Simulation summary

compound & symmetry & method & lowest Fermi level attainable by p-type doping, referenced to the VBM [eV] & n-type doping limit below the CBM [eV] \\
\hline
trigonal In$_{13}$P$_{11}$S$_{3}$ & P3, #143 & the study of doping limits (r2SCAN+rVV10, against HSE06's band edges) & 1.37 & -0.19 \\